Simulation summary

Sn3Ge5Si4 in Cm, Al substituting for Ge (site 5 of 5), 1 in 15 by DFT (r2SCAN) (remark: doubtful) -> substitution energy E$_{sub}$ 0.09 eV
TiTa$_2$Nb$_2$ in C2/m, (100) surface plane, 6.7-Å-thick slab by SG4 -> average DOS within approximately ±0.2 eV of the Fermi level 1.371 states/eV per atom
HfNi$_2$Si$_2$ in I4/mmm, La at the Hf position, 1 in every 5 substituted by r²SCAN+SOC (remark: doubtful: it includes the strain energy of another functional's geometry) -> substitution energy E$_{sub}$ 0.64 eV
Lu$_5$SbTeO$_{12}$ in P1 by SOGGA11 -> effective mass of electrons 2.44 m_e
Zn$_3$Al in R$\bar{3}$m, (11$\bar{2}$0) surface plane, 4.2-Å-thick slab by DFT-LDA -> theoretical energy band gap 0.00 eV
Mg2CuInS4 in I-42m, (100) surface, 11.2 Å film by HSEsol -> E$_{vac}$ − E$_{VBM}$ 5.80 eV
Sr2NiO3Cl, (100) film, about 8 Å thick by optPBE-vdW -> EA 4.82 eV
GaAl4P2As3 in Imm2, (100) surface, 5.9 Å film by hybrid DFT (HSE06) -> theoretical energy band gap 0.99 eV
MgY3N in R-3c by BEEF-vdW -> average DOS within approximately ±0.2 eV of the Fermi level 0.899 states/eV per atom
Ge3Si3N8 in P3, neutral Ge vacancy (site 1 of 2), 28-atom cell, from the pure elements by SevenNet-0+D3(BJ) (machine-learned potential) -> defect formation enthalpy ΔH$_f$ 8.75 eV
Zn$_7$S$_3$Se$_4$ in R3m, Cl at the Se position (site 2 of 4), 1 in every 12 substituted by DFT-LDA -> theoretical largest gap near E$_F$ 1.005 eV, theoretical ε(lowest unoccupied) − ε(highest occupied) 0.000 eV
IrAsTe in Pca2$_1$, (010) surface plane, 12.3-Å-thick slab by MACE-MPA-0+D3(BJ) (machine-learned potential) -> surface energy γ 1.37 J/m²
Mo$_5$Cr$_3$N$_8$ in P3m1, S at the N position (site 7 of 8), 12.5% S substitution by DFT (PBEsol) -> average DOS within approximately ±0.4 eV of the Fermi level 0.604 states/eV per atom
HfRhSi, (100) thin film, t ≈ 13 Å, outermost Hf atoms replaced with Zr by DFT (r2SCAN) -> average DOS within approximately ±0.2 eV of the Fermi level 0.548 states/eV per atom
Ca3RhGa3Ge2 in P-62m by DFT (r2SCAN) -> cell length a 6.900 Å, lattice parameter c 4.367 Å
BaVS3 in Cmc21, (010) surface, 22.8 Å film by HSEsol -> largest single-site spin moment (m$_{max}$) 1.078 Bohr magnetons
WAl, (001) thin film, slab thickness ca. 12 Å, Miller indices {100} in the underlying cubic lattice, Pt substitution at the outermost Al positions by DFT (PBEsol) -> average DOS within approximately ±0.2 eV of the Fermi level 0.771 states/eV per atom
TaTiP$_2$ in Pc by DFT (r2SCAN) -> theoretical energy band gap 0.00 eV
Zr3Cr2N5 in C2/m, (100) surface, 13.1 Å film by hybrid DFT (HSE06) -> average DOS within approximately ±0.2 eV of the Fermi level 0.119 states/eV per atom, degree of spin polarisation around E$_F$ -72.94 %, largest single-site spin moment (m$_{max}$) 2.978 Bohr magnetons
MoCoNi$_2$Si$_5$ in I$\bar{4}$m2, neutral Ni-on-Co antisite defect, 45 atoms/cell by DFT (r2SCAN) -> average DOS within approximately ±0.4 eV of the Fermi level 0.407 states/eV per atom
BiSbGa$_2$O$_6$ in Cm by hybrid DFT (HSE06) -> theoretical energy band gap 3.33 eV
Na$_5$AuCl$_4$ in C2/m by PET-MAD-S 1.6 (machine-learned potential) -> ΔH$_f$ -1.69 eV atom⁻¹
Cd$_3$Zn$_2$Se$_2$Te$_3$ in Imm2, (100) surface plane, 4.3-Å-thick slab by DFT (PBEsol) -> E$_{vac}$ − E$_{VBM}$ 5.25 eV
ordered Hf$_{0.5}$Ti$_{0.5}$Rh$_3$ in P4/mmm, neutral Rh-on-Ti antisite defect, 32 atoms per supercell, pure elements as reference by SOGGA11 (remark: doubtful: it includes the strain energy of another functional's geometry) -> defect formation enthalpy ΔH$_f$ 2.65 eV